DFT results

At the r2SCAN+rVV10//rev-vdW-DF2 level, dissociation of adsorbed cyclo[CH₂CH₂CHCHCH₂CHCHCH] into cyclo[CCH₂CH₂CHCHCHCH₂CH]* and H* on Ir(100) (remark: the same calculation in rev-vdW-DF2 missed its lab check) shows an activation barrier from the adsorbed reactant of 0.53 eV.